Computed values

rhombohedral Sb2Te3 (#166), neutral point defect Te_i, (0001) biaxial strain ε = +3%, 35-atom cell, Te-rich limit
functional: PBE+D3(BJ)
formation enthalpy: 2.03 eV

In2Ga3Al3N8 (Pm), neutral Al-on-Ga antisite (site 1 of 3), 32-atom cell, from the pure elements
functional: GGA-PBEsol
formation enthalpy: -1.68 eV

TiSiC2 (#160), neutral point defect V_C (next to 3 Si and 1 Ti), vs. pure elements, 64 atoms/cell
functional: GGA-PBEsol
remark: doubtful
formation enthalpy: 2.06 eV

alpha-Si3N4 (P31c), neutral N vacancy (site 4 of 4), 28-atom cell, N-rich
functional: BLYP
remark: doubtful: it includes the strain energy of another functional's geometry
formation enthalpy: 5.58 eV

ScAlB2N4 (#6), neutral point defect V_Al, vs. pure elements, 32 atoms/cell
functional: GGA-PBEsol
formation enthalpy: 6.26 eV

Mo3Al8 (C2/m), neutral Mo vacancy (11-fold site), 33-atom cell, Al-rich
functional: DFT-LDA
remark: doubtful: it includes the strain energy of another functional's geometry
formation enthalpy: 1.31 eV

WSe2, neutral point defect V_W in a sheet, Se-rich case, periodic cell with 36 atoms
functional: r2SCAN meta-GGA
remark: doubtful: it includes the strain energy of another functional's geometry
formation enthalpy: 3.74 eV

AlInGaPSb2 (#4), neutral point defect V_Ga, vs. pure elements, 24 atoms/cell
functional: DFT-LDA
remark: doubtful
formation enthalpy: 2.00 eV

AgO (I41/a), neutral O vacancy, 32-atom cell, Ag-rich
functional: GGA-PBE
remark: doubtful: it includes the strain energy of another functional's geometry
formation enthalpy: 0.54 eV

MoSi3C4 (P3m1), neutral Si-on-Mo antisite, 32-atom cell, from the pure elements
functional: PW91
remark: doubtful: it includes the strain energy of another functional's geometry
formation enthalpy: -1.07 eV

TiTaSi2 (#166), neutral point defect Ti_Ta, vs. pure elements, 28 atoms/cell
functional: PET-OMat-S (machine-learned potential)
formation enthalpy: -0.76 eV

PtSe2, neutral point defect V_Pt in a sheet, Pt-rich case, periodic cell with 36 atoms
functional: GGA-PBEsol
formation enthalpy: 3.34 eV

Cu2SnBi (#187), neutral point defect Bi_Sn, vs. pure elements, 32 atoms/cell
functional: SCAN
remark: doubtful: it includes the strain energy of another functional's geometry
formation enthalpy: 0.25 eV

AgGaSn2O6 (R3), neutral Ga-on-Ag antisite, 40-atom cell, from the pure elements
functional: SevenNet-l3i5 (machine-learned potential)
formation enthalpy: -1.56 eV

HfTaC2 (#166), neutral point defect V_Ta, vs. pure elements, 28 atoms/cell
functional: GGA-PBEsol
remark: doubtful: it includes the strain energy of another functional's geometry
formation enthalpy: 6.65 eV

PbBr2 (P63mc), neutral Br-on-Pb antisite, 24-atom cell, Br-rich
functional: rev-vdW-DF2
formation enthalpy: 0.67 eV

C14 Mg2Y, neutral point defect Y_Mg (site 1 of 2), Y-rich case, periodic cell with 36 atoms
functional: optB88-vdW
remark: doubtful: it includes the strain energy of another functional's geometry
formation enthalpy: 0.18 eV

SnSi3CGe3 (#25), neutral point defect Si_Sn, vs. pure elements, 32 atoms/cell
functional: LAK
remark: doubtful: it includes the strain energy of another functional's geometry
formation enthalpy: -1.00 eV

Mo2SSe2Te (P21/m), neutral S vacancy, 24-atom cell, from the pure elements
functional: MACE-MPA-0+D3(BJ) (machine-learned potential)
formation enthalpy: 3.10 eV

IrCo3GeSi3 (#146), neutral point defect Si_Ir, vs. pure elements, 32 atoms/cell
functional: GGA-PBE
formation enthalpy: 3.19 eV

K2BrCl (P4/mmm), neutral Li interstitial, 32-atom cell, from the pure elements
functional: r2SCAN meta-GGA
remark: doubtful
formation enthalpy: 1.83 eV

ZrTa2C3 (#164), neutral point defect V_C (site 3 of 4), vs. pure elements, 36 atoms/cell
functional: PET-MAD-S 1.6 (machine-learned potential)
formation enthalpy: 1.43 eV

Ga4Al3Sb7 (#8), neutral point defect V_Al (site 3 of 3), vs. pure elements, 42 atoms/cell
functional: GGA-PBE
remark: doubtful: it includes the strain energy of another functional's geometry
formation enthalpy: 1.90 eV

SnGeSe4 (I-4), neutral Ge vacancy, under +0.8% of biaxial strain in the (001) plane, 30-atom cell, from the pure elements
functional: GGA-PBEsol
formation enthalpy: 1.84 eV